We ran r2SCAN+rVV10 on a vacuum-separated HfO2 (101) slab containing 12 cation planes and constructed from the non-centrosymmetric orthorhombic structure (space group Pca2_1) (polar axis c, bare) (remark: not checked against measurements; it may have no barrier to the lower form; only metastable) and found that its ⟨d_bond⟩ in cation layer 7 from the P+ face is 2.119 angstrom, its ⟨d_bond⟩ in cation layer 8 from the P+ face is 2.117 angstrom, its ⟨d_bond⟩ in cation layer 9 from the P+ face is 2.116 angstrom, its ⟨d_bond⟩ in cation layer 10 from the P+ face is 2.122 angstrom, its ⟨d_bond⟩ in cation layer 11 from the P+ face is 2.101 angstrom and its ⟨d_bond⟩ in cation layer 12 from the P+ face is 2.063 angstrom.